DFT-HSE06 run on WGa₄ (Im-3m), neutral gallium vacancy defect (VGa), 40-atom supercell (remark: doubtful) finished: net spin magnetization integrated over the cell = 1 μ_B
DFT-PBEsol run on InN (F-43m), chlorine at the nitrogen position (ClN), substitution level 1/16 (remark: doubtful) finished: net spin magnetization integrated over the cell = 0.368 μ_B, maximum local spin moment = 0.013 μ_B
DFT-PBEsol run on Cu₂HgSnTe₄ (I-42m), chromium at the mercury position (CrHg), substitution level 1/4 (remark: doubtful: the moment doesn't fit the electron count, so bands are partly filled on this k-mesh) finished: net spin magnetization integrated over the cell = 3.898 μ_B, maximum local spin moment = 3.570 μ_B
DFT (LDA) run on Sn₂CN₂O (Pccn), germanium at the nitrogen position (GeN), substitution level 1/16 finished: net spin magnetization integrated over the cell = 1 μ_B, maximum local spin moment = 0.420 μ_B
DFT-r2SCAN run on Ir₂HgO₆ (P-31m), neutral iridium self-interstitial (Irᵢ), 27-atom supercell (remark: doubtful: two programs disagree under PBEsol) finished: net spin magnetization integrated over the cell = 2.315 μ_B
DFT-PBEsol run on CsNaPbF₆ (P312), neutral hydrogen interstitial defect (Hᵢ), 27-atom supercell finished: net spin magnetization integrated over the cell = 1 μ_B, maximum local spin moment = 0.175 μ_B
DFT-r2SCAN run on BaMnCO₃F₂ (P6₃/m), neutral manganese vacancy defect (VMn), 48-atom supercell finished: net spin magnetization integrated over the cell = 23 μ_B, maximum local spin moment = 4.183 μ_B
r2SCAN+D3(BJ)-ATM run on Mg₂OS (Pmmn), arsenic at the sulfur position (AsS), substitution level 1/8 finished: net spin magnetization integrated over the cell = 1 μ_B, maximum local spin moment = 0.391 μ_B